Computed values

Na2CdZn3AlGaTe8 in P1 was studied in r2SCAN, where its volume equals 32.3 Å^3/atom.

ordered Zr0.75Ti0.25S2 in R-3m, #166 was studied in rVV10, where its volume equals 22.8 Å^3/atom.

Within SevenNet-0 (machine-learned potential), Fe2Al3Ga in C2 is found to have a Voigt–Reuss–Hill shear modulus of 25.63 GPa, a VRH-averaged elastic modulus E of 71.90 GPa, a highest phonon frequency at q = 0 for the cell used in the calculation of 393.5 1/cm, a ΔH_mix relative to FeAl2 (Fddd) and FeGa2 (Fddd) of -10.89 meV per atom, a Poisson's ratio ν_H in the Hill approximation of 0.403 and a polycrystalline longitudinal sound velocity of 5.296 km/s.

Within HSE06, Bi1 K2 Mg2 Sb1 in P4mm, #99 is found to have a theoretical bandgap of 1.44 eV.

Within PBEsol, PtIn2 in Fm-3m (+1.5% uniaxial strain along [110]) is found to have a N(E) within ~0.2 eV of E_F of 0.379 states/eV per atom, a ⟨v_F⟩ of 11.32 10⁵ m/s, an energy difference ΔE with respect to the unstrained lattice of 1.510 meV per atom and a uniaxial stress σ (positive in tension) of 1.424 GPa.

ordered Mg3Al0.5Ga0.5 in P4/mmm, #123 was studied in PBEsol, where its formation enthalpy equals -0.04 eV/atom.

Within r2SCAN, Hf1 O6 Zr2 in P-31m, #162 is found to have a formation enthalpy of -3.60 eV/atom.

La6 S12 Te1 in R-3, #148 was studied in PBEsol, where its frequency of the lowest Γ-point optical mode (negative values denote imaginary frequencies) equals 59.92 1/cm.

Zn2SO in Pm was studied in SCAN, where its theoretical bandgap equals 1.32 eV. Experimentally, ZnO0.5S0.5 (alloy) has a band gap of 2.6 eV (film).

Ag1 Cu1 Ge1 Hg1 S4 in I-4, #82 was studied in PBEsol, where its frequency of the lowest Γ-point optical mode (negative values denote imaginary frequencies) equals 32.74 1/cm.

Within r2SCAN, Ag5Si in P-62m is found to have a theoretical bandgap of 0.00 eV.

Au1 Bi1 Mg1 in R-3m, #166 was studied in PET-OMat-S (machine-learned potential), where its Voigt–Reuss–Hill shear modulus equals 15.60 GPa, its VRH-averaged elastic modulus E equals 43.20 GPa, its Poisson's ratio ν_H in the Hill approximation equals 0.384, its polycrystalline longitudinal sound velocity equals 2.983 km/s, its transverse sound velocity v_t of the polycrystalline aggregate equals 1.294 km/s and its θ_D^el equals 147.7 K.